First-principles data

heavily Zn-doped 4H-SiC (P6_3mc) with 2.78% substitution on the Si sublattice (1.3×10²¹ cm⁻³), neutral dopants repeated periodically, hexagonal (h) site with 4 C neighbors, r2SCAN lattice constants of the undoped host, site symmetry 3m by r2SCAN (remark: not checked against measurements; another form is close in energy, and other methods may prefer it) => mean NN distance d<sub>NN</sub> of Zn 2.038 Å, shortest nearest-neighbour bond length at the zinc atom 2.037 Å, largest distance from Zn to a nearest neighbor 2.038 Å, Zn off-centering distance 0.00 Å, mag. moment/dopant 1.93 Bohr magnetons, mean radius R<sub>1</sub> of the replaced atom's first coordination shell in the dopant-free host 1.888 Å
cubic BN (F-43m) with Zn on 6.25% of the B sites (5.3×10²¹ cm⁻³), periodic array of neutral dopants, at the undoped r2SCAN lattice, site symmetry -43m by r2SCAN (remark: not checked against measurements) => mean NN distance d<sub>NN</sub> of Zn 1.808 Å, Zn off-centering distance 0.00 Å, mean radius R<sub>1</sub> of the replaced atom's first coordination shell in the dopant-free host 1.563 Å
InAlP<sub>2</sub> in the P-4m2 structure with 12.5% Zn occupancy of the Al sublattice (1.4×10²¹ cm⁻³), ordered alloy host, periodically repeated neutral impurities of -42m point symmetry, r2SCAN lattice of the dopant-free host by r2SCAN (remark: not checked against measurements) => mean NN distance d<sub>NN</sub> of Zn 2.392 Å, Zn off-centering distance 0.00 Å, mean radius R<sub>1</sub> of the replaced atom's first coordination shell in the dopant-free host 2.389 Å